1. CuAu-ordered Ga2SbAs (space group P-4m2), +0.8% biaxial strain in the (100) plane: PBEsol lowest optical phonon at the zone centre (negative if imaginary) 60.02 cm⁻¹
2. FeCoCu (space group P3m1, No. 156): EAM (force field) lowest optical phonon at the zone centre (negative if imaginary) 88.34 cm⁻¹
3. Y₂ScAlO₆ (space group P6̄m2, No. 187), +1% biaxial strain parallel to (0001): MACE-MPA-0 (machine-learned potential) lowest optical phonon at the zone centre (negative if imaginary) 101.6 cm⁻¹
4. HfZrTi2O8 (space group Cmm2), +1% uniaxial strain along [100], other dimensions held: PBEsol lowest optical phonon at the zone centre (negative if imaginary) -77.20 cm⁻¹
5. half-Heusler TaFeSb: PBEsol lowest optical phonon at the zone centre (negative if imaginary) 184.6 cm⁻¹, mean electronic relative permittivity 20.99, long-wavelength refractive index (mean over directions) 4.582, birefringence (extraordinary less ordinary index) 0.000
6. ordered Ge₀.₂₅Si₀.₇₅ (space group Fmm2, No. 42): PBEsol lowest optical phonon at the zone centre (negative if imaginary) 113.1 cm⁻¹
7. WMoSe2Te2 (space group P3m1), +2.25% biaxial strain in the (0001) plane: PBE+D3(BJ) lowest optical phonon at the zone centre (negative if imaginary) 27.85 cm⁻¹
8. Li₂AgBi (space group Cmcm, No. 63): r²SCAN (remark: doubtful) lowest optical phonon at the zone centre (negative if imaginary) 19.55 cm⁻¹